optB88-vdW gives carbon on the oxygen site in Sc5O2 (C2/c, No. 15) (25% C substitution) a mean density of states in a window of roughly ±0.4 eV centred on E_F of 1.127 states/eV per atom.

HSE06 hybrid DFT gives hafnium on the titanium site in Pb2TiNbO6 (P4/mmm, No. 123) (1 in every 4 substituted) a mean density of states in a window of roughly ±0.4 eV centred on E_F of 0.247 states/eV per atom.

SCAN+rVV10 predicts that TaMo3S7Se (P3m1, No. 156) has a mean density of states in a window of roughly ±0.4 eV centred on E_F of 0.189 states/eV per atom.

HSE06 hybrid DFT gives a neutral palladium-on-bismuth antisite defect in CaPd3Bi (Imma, No. 74) (supercell of 30 atoms) a mean density of states in a window of roughly ±0.4 eV centred on E_F of 0.340 states/eV per atom.

DFT (PBEsol) gives a neutral hafnium-on-aluminum antisite defect in Hf3Rh2PdAl3 (P31m, No. 157) (supercell of 27 atoms) a mean density of states in a window of roughly ±0.4 eV centred on E_F of 0.552 states/eV per atom.

r2SCAN meta-GGA gives a neutral missing strontium atom (site 1 of 3) in ordered Ba0.5Sr2.5Mg2 (P4/mmm, No. 123) (supercell of 40 atoms) a mean density of states in a window of roughly ±0.4 eV centred on E_F of 1.034 states/eV per atom.

rev-vdW-DF2 gives Nb2PtSi2 (P4/mbm, No. 127) a mean density of states in a window of roughly ±0.4 eV centred on E_F of 0.559 states/eV per atom.

r²SCAN+SOC gives a neutral missing phosphorus atom in In4N3P (P3m1, No. 156) (supercell of 32 atoms) a mean density of states in a window of roughly ±0.4 eV centred on E_F of 0.102 states/eV per atom.

BEEF-vdW predicts that Au2CuIn (I-4m2, No. 119) has a mean density of states in a window of roughly ±0.4 eV centred on E_F of 0.285 states/eV per atom.

GAM predicts that gamma2-Mn5Al8 (R3m, No. 160) has a mean density of states in a window of roughly ±0.4 eV centred on E_F of 0.552 states/eV per atom, a DOS spin polarization near E_F of -30.24 % and a maximum spin magnetic moment on a single atom of 3.346 μ_B.

mBEEF predicts that Ti4ZnN2 (Cmcm, No. 63) has a mean density of states in a window of roughly ±0.4 eV centred on E_F of 0.439 states/eV per atom.

HSE06 hybrid DFT predicts that a neutral titanium-on-manganese antisite defect in TiMo2Mn (F-43m, No. 216) (supercell of 32 atoms) has a mean density of states in a window of roughly ±0.4 eV centred on E_F of 0.575 states/eV per atom.